Q: What does SevenNet-0 (machine-learned potential) give for rhombohedral CdCr$_{2}$O$_{6}$Sn (R3, rhombohedral)?
A: The lowest optical phonon at the zone centre (negative if imaginary) is 90.96 cm⁻¹.

Q: What does SevenNet-0+D3(BJ) (machine-learned potential) give for CHP5O3 (Cc) (remark: doubtful: it relaxed to a cell whose proportions differ from the given one's by over 8%)?
A: The lowest optical phonon at the zone centre (negative if imaginary) is 63.04 cm⁻¹.

Task: estimate the PBEsol result for cubic Pt$_{3}$Rh (Pm$\bar{3}$m, cubic).
Answer: lowest optical phonon at the zone centre (negative if imaginary) 132.8 cm⁻¹

Task: estimate the PBEsol result for cubic AlPtTcTi (F$\bar{4}$3m, cubic).
Answer: lowest optical phonon at the zone centre (negative if imaginary) 201.2 cm⁻¹

Q: What does HSEsol give for a sheet of C3NH5Br?
A: The lowest optical phonon at the zone centre (negative if imaginary) is 15.38 cm⁻¹.

Task: estimate the PBEsol result for trigonal Cl$_{6}$Cs$_{2}$LiTi (P$\bar{3}$m1, trigonal).
Answer: lowest optical phonon at the zone centre (negative if imaginary) 38.38 cm⁻¹

Q: What does r2SCAN give for Lu3Pb7 (Cmmm)?
A: The lowest optical phonon at the zone centre (negative if imaginary) is 24.19 cm⁻¹.

Task: estimate the MACE-MPA-0 (machine-learned potential) result for tetragonal As$_{3}$CoLa$_{2}$Rh$_{4}$ (P$\bar{4}$m2, tetragonal).
Answer: lowest optical phonon at the zone centre (negative if imaginary) 65.02 cm⁻¹